Computed values

titanium rhodium antimonide (Ti6RhSb2) (P-62m); r²SCAN; L* 77; color coordinate a* 4; CIE b* 2; CIE 1976 a,b chroma 5
Sr2Ir intermetallic (C2/m); r²SCAN; L* 70; color coordinate a* 1; CIE b* -2; CIE 1976 a,b chroma 2
Ca3Pd4Ga7 (C2/m); r²SCAN; L* 85; color coordinate a* -1; CIE b* 3; CIE 1976 a,b chroma 4
LaRu2Sn2 intermetallic (I4/mmm); r²SCAN; L* 72; color coordinate a* 0.00; CIE b* 1; CIE 1976 a,b chroma 1
Mg2RhCu2 intermetallic (R-3m); r²SCAN; L* 83; color coordinate a* 0.00; CIE b* 10; CIE 1976 a,b chroma 10
La4YMg2 intermetallic (R-3m); r²SCAN; L* 86; color coordinate a* 0.00; CIE b* 3; CIE 1976 a,b chroma 3
EuGaSn intermetallic (P6_3/mmc); r²SCAN; L* 78; color coordinate a* 0.00; CIE b* 1; CIE 1976 a,b chroma 1
rhodium palladium phosphide (RhPdP) (Pnma); r²SCAN; L* 75; color coordinate a* 5; CIE b* 0.00; CIE 1976 a,b chroma 5
zirconium nickel germanide (ZrNi6Ge6) (P6/mmm); r²SCAN; L* 78; color coordinate a* -3; CIE b* 7; CIE 1976 a,b chroma 8
Y2IrGa3 intermetallic (P6_3/mmc); r²SCAN; L* 76; color coordinate a* -1; CIE b* 2; CIE 1976 a,b chroma 2
YNi3AuB (P6/mmm); r²SCAN; L* 80; color coordinate a* 0.00; CIE b* 7; CIE 1976 a,b chroma 7
Zn3GaAl3 intermetallic (P6_3/m); r²SCAN; L* 98; color coordinate a* 0.00; CIE b* 0.00; CIE 1976 a,b chroma 0.00
magnesium nickel phosphide (MgNiP) (P4/nmm); r²SCAN; L* 64; color coordinate a* -10; CIE b* -6; CIE 1976 a,b chroma 12
Ti8Zn2C3N3 (P-3m1); r²SCAN; L* 76; color coordinate a* 3; CIE b* 2; CIE 1976 a,b chroma 4
europium copper phosphide (Eu2Cu6P5) (I4/mmm); r²SCAN; L* 70; color coordinate a* -3; CIE b* -2; CIE 1976 a,b chroma 4
Ti4MoFe3 intermetallic (P4/mmm); r²SCAN; L* 82; color coordinate a* 2; CIE b* 2; CIE 1976 a,b chroma 2